DFT results

H/Ge(110) at a coverage of one H on every top-layer Ge atom, etch step (*Ge)(*GeH)2GeH + HF(g) → (*GeH)2GeHF + *GeH (HF breaking the Ge-Ge back bond), 1.36 nm² surface cell by r2SCAN+rVV10 => length of the new Ge-F bond in the product 1.77 Å, length of the new Ge-H bond in the product 1.54 Å